DFT (LDA) gives tetragonal Zn5Ni4Pd (No. 123) (remark: doubtful: it includes the strain energy of another functional's geometry) an enthalpy of formation of -0.33 eV/atom. DFT-r2SCAN gives monoclinic ordered SrAg2GaSn0.5Si0.5 (No. 5) an electronic density of states near the Fermi level (within about 0.4 eV) of 0.373 states/eV per atom and a highest phonon frequency at q = 0 for the cell used in the calculation of 251.9 cm^-1.